{"compound": "orthorhombic Cr1 Ge1 O1 S1", "space_group": "Imm2", "method": "r2SCAN+rVV10", "density of states at the Fermi level [per eV per atom]": 0.37}
{"compound": "Cs2LiPuI5", "space_group": "Cmc21", "method": "r2SCAN+U", "ΔEf [eV per atom]": -1.60}
{"compound": "monoclinic Ba1 Ga1 In11", "space_group": "C2/m", "method": "r²SCAN", "atomic volume [Å³ per atom]": 27.5}
{"compound": "orthorhombic Pd1 Sn4 Y2", "space_group": "Amm2", "method": "r²SCAN", "B0 [GPa]": 72}
{"compound": "cubic B6 Ba8 Eu1 N12", "space_group": "Pm-3m", "method": "r²SCAN", "Ba 5p electron count per atom (filled states)": 5.8, "mean energy of the filled barium 5p states measured from the valence band edge [eV]": -13.93, "Eu 5d electron count per atom (filled states)": 1.1, "mean energy of the filled europium 5d states measured from the valence band edge [eV]": -4.84, "Eu 4f electron count per atom (filled states)": 6.9, "mean energy of the filled europium 4f states measured from the valence band edge [eV]": -0.07}
{"compound": "C8H6O2N2S4", "space_group": "P-1", "method": "r2SCAN+rVV10", "N 2p electron count per atom (filled states)": 3.1, "mean energy of the filled nitrogen 2p states measured from the valence band edge [eV]": -6.32, "S 3p electron count per atom (filled states)": 4.0, "mean energy of the filled sulfur 3p states measured from the valence band edge [eV]": -2.78}
{"compound": "rhombohedral K1 Np1 S2", "space_group": "R-3m", "method": "r2SCAN+rVV10 shifted to the HSE06 gap", "long-wavelength index of refraction": 2.48, "ion-clamped dielectric constant": 6.16, "optical anisotropy Δn in the long-wavelength limit": 0.669, "Δn at 589 nm": 0.345, "E_onset (direct absorption, α = 1/μm) [eV]": 1.38, "calculated absorption onset energy minus bandgap [eV]": 0.02}
{"compound": "cubic double perovskite Pb2MgWO6", "method": "r²SCAN", "shortest W–O distance [Å]": 1.92, "shortest Mg–O distance [Å]": 2.07, "shortest Pb–O distance [Å]": 2.82}
{"compound": "monoclinic Ag2 Cl6 I1", "space_group": "C2/c", "method": "r2SCAN+rVV10", "shortest Ag–Cl distance [Å]": 2.47, "shortest I–Cl distance [Å]": 2.47}
{"compound": "rhombohedral Na1 Sb1 Sn3 Te5", "space_group": "R3m", "method": "HSE06", "calculated Eg^dir [eV]": 0.30, "calculated electronic band gap Eg with SOC included [eV]": 0.05, "calculated lowest direct energy gap with spin–orbit effects [eV]": 0.06}
{"compound": "orthorhombic Al1 Si2 Th2", "space_group": "Immm", "method": "r²SCAN", "Si 3p electron count per atom (filled states)": 2.7, "DOS-weighted average of E − EF over occupied Si 3p states [eV]": -3.15}
{"compound": "orthorhombic Nb1 Ti2", "space_group": "Pmmn", "method": "r²SCAN", "Ti 3d electron count per atom (filled states)": 2.9, "DOS-weighted average of E − EF over occupied Ti 3d states [eV]": -1.33, "Nb 4d electron count per atom (filled states)": 4.5, "DOS-weighted average of E − EF over occupied Nb 4d states [eV]": -1.68}
{"compound": "rhombohedral La1 Y1", "space_group": "R-3m", "method": "r²SCAN", "calculated electronic band gap [eV]": 0.00, "experiment": "La1 Y1 (phase not stated): band gap 0 eV (a metal, no gap)"}
{"compound": "tetragonal Ag3 Sc4", "space_group": "I4/mmm", "method": "r²SCAN", "reflectance (λ = 450 nm) [%]": 48, "reflectance (λ = 550 nm) [%]": 50, "reflectance (λ = 633 nm) [%]": 47, "reflectance (λ = 650 nm) [%]": 48}
{"compound": "Gd2Mn2O7", "space_group": "Fd-3m", "method": "r2SCAN+U", "atomic volume [Å³ per atom]": 11.4}
{"compound": "CaNi3As2", "space_group": "C2/m", "method": "r²SCAN", "bare conduction-electron plasma energy Ep [eV]": 2.94, "lowest bare plasma energy over all polarisations [eV]": 2.46, "lowest plasmon energy ħω_pl [eV]": 16.74, "localised surface plasmon Q factor (−ε1/ε2) for 633 nm light": 0.10, "solar absorptance αs (opaque) [%]": 45, "visible light transmission (VLT) through a 10 nm film [%]": 37}
{"compound": "V3FeRu4", "space_group": "R-3m", "method": "r²SCAN", "bare conduction-electron plasma energy Ep [eV]": 3.37, "lowest bare plasma energy over all polarisations [eV]": 3.20, "lowest plasmon energy ħω_pl [eV]": 10.66, "solar absorptance αs (opaque) [%]": 37, "visible light transmission (VLT) through a 10 nm film [%]": 11, "hyperbolic bandwidth [eV]": 0.00}
{"compound": "monoclinic Cu2 In3 La2", "space_group": "C2/m", "method": "r²SCAN", "lanthanum electric field gradient (Vzz) [×10²¹ V/m²]": 9.06, "EFG asymmetry parameter η at the La site": 0.06, "magnitude of e²qQ/h at the La site [MHz]": 45.1, "maximum lanthanum nuclear quadrupole resonance (NQR) frequency [MHz]": 9.66, "copper electric field gradient (Vzz) [×10²¹ V/m²]": 1.35, "EFG asymmetry parameter η at the Cu site": 0.54}
{"compound": "AgCu2SbS4", "space_group": "I-42m", "method": "r²SCAN", "solar absorptance αs (opaque) [%]": 69, "visible light transmission (VLT) through a 10 nm film [%]": 59, "hyperbolic bandwidth [eV]": 0.00, "⟨ε2^inter⟩ (800–2500 nm)": 8.3}
{"compound": "hexagonal B6 Hf2 W1", "space_group": "P6/mmm", "method": "r²SCAN", "local magnetic moment on W [Bohr magnetons]": 0.30}
{"compound": "monoclinic Ag3 F1", "space_group": "P2_1/m", "method": "r²SCAN", "ΔEf [eV per atom]": -0.58}
{"compound": "AlV3O6", "space_group": "C2", "method": "r2SCAN+U", "energy separation to the next valence band of the same spin [eV]": 0.27, "absolute VBM↑–VBM↓ separation [eV]": 0.33}
{"compound": "triclinic C20H18Br4Cl2I2N2O2", "space_group": "P-1", "method": "r2SCAN+rVV10", "magnitude of e²qQ/h at the N site [MHz]": 0.722, "maximum nitrogen nuclear quadrupole resonance (NQR) frequency [MHz]": 0.651, "iodine electric field gradient (Vzz) [×10²¹ V/m²]": -7.77, "EFG asymmetry parameter η at the I site": 0.98, "magnitude of e²qQ/h at the I site [MHz]": 129, "maximum iodine nuclear quadrupole resonance (NQR) frequency [MHz]": 34.3}
{"compound": "SrCo2GeN", "space_group": "Cmcm", "method": "r²SCAN", "atomic volume [Å³ per atom]": 14.7}
{"compound": "orthorhombic Br8 Sn1 Sr3", "space_group": "C222", "method": "r2SCAN+rVV10 shifted to the HSE06 gap", "E_onset (direct absorption, α = 1/μm) [eV]": 4.39, "calculated absorption onset energy minus bandgap [eV]": 0.17, "E_onset (direct absorption, α = 10/μm) [eV]": 4.41, "direct optical absorption coefficient α at λ = 589 nm [per μm]": 0.00, "ideal solar conversion efficiency of a 0.5 micron thick PV cell without phonon-assisted absorption [%]": 0.0}
{"compound": "tetragonal CmSi2", "space_group": "I4_1/amd", "method": "r²SCAN", "smallest silicon–silicon separation d_min [Å]": 2.35, "Cm–Si nearest-neighbor distance [Å]": 3.10}
{"compound": "hexagonal Ag5 Mg2 Zn2", "space_group": "P-6m2", "method": "r²SCAN", "ΔEf [eV per atom]": -0.10}
{"compound": "β-ZrSi", "method": "HSE06", "calculated electronic band gap [eV]": 0.00, "experiment": "ZrSi (phase not stated): band gap 0 eV (metallic, no gap)"}
{"compound": "monoclinic Ca3 P6 Pa2 Pu1", "space_group": "C2/m", "method": "r²SCAN", "density of states at the Fermi level [per eV per atom]": 0.56}
{"compound": "monoclinic Ba1 Bi2 La1 Se6", "space_group": "P2_1/c", "method": "r2SCAN+rVV10", "average Bader charge of Ba [e]": 1.47, "average Bader charge of La [e]": 1.85, "average Bader charge of Bi [e]": 1.11, "average Bader charge of Se [e]": -0.92}
{"compound": "rhombohedral Nb3 O6 Zr1", "space_group": "R-3", "method": "r²SCAN", "convex hull distance ΔE_hull [meV/atom]": 0.0, "cohesive energy [eV per atom]": 7.08, "density [g/cm3]": 5.50}
{"compound": "tetragonal In1 La5 Rh2", "space_group": "I4/mcm", "method": "r²SCAN", "atomic volume [Å³ per atom]": 29.4}